crystal, symmetry, case, theory, result
TiNiGa, P-62m, -, "PBEsol+DMFT at 600 K with a fixed double counting, paramagnetic", DMFT spectral gap in the paramagnetic state 0.0 eV; DMFT mass enhancement 1/Z 1.31; electronic specific heat coefficient γ per formula unit from dynamical mean-field theory 7.3 mJ/(mol K²); largest equal-time local moment along one axis in DMFT 1.63 Bohr magnetons; maximum persistent local magnetic moment along one axis in the paramagnetic state (DMFT) 0.22 Bohr magnetons
SrICl, Pnma, -, "diffusion Monte Carlo on cohesion (with LDA's fixed nodes, against r2SCAN+rVV10)", DMC correction to E_coh -0.11 eV/atom
RuNa4O4, I4/m, -, DFT (r2SCAN), ρ_calc 3.63 g cm⁻³; E_hull (compound itself excluded from the hull) 45 meV per atom; cohesion energy 3.89 eV/atom
Fe3VSi2, P-3m1, (0001) slab, DFT (r2SCAN), surface energy σ 1.8 J/m^2